Task: estimate the r2SCAN+rVV10 result for initially clean Pd(111) after adsorption of 5.1 O atoms per nm² (0.79 nm² cell) (remark: a rebuilt layer, which a real surface needn't reach; from a provisional projection; its electronic state is in doubt; r2SCAN+rVV10's magnetism here may be an artefact).
Answer: mean O-Pd ICOHP for added O bonded to 3 Pd -3.22 eV and mean ICOBI per O–Pd bond, added O with 3 Pd neighbors 0.44